Calculated properties

Sc(cyclo[C(CH2)CHCHCHCH])(MeCp)2 adsorbed on Al/Sc-terminated Al3Sc(111) by RPBE//rev-vdW-DF2 (remark: the same calculation in rev-vdW-DF2 missed its lab check; a bond is so stretched that an adsorbate may be little more than its pieces) -> formation energy (against Sc(s), CH4(g) and H2(g)) 20.07 eV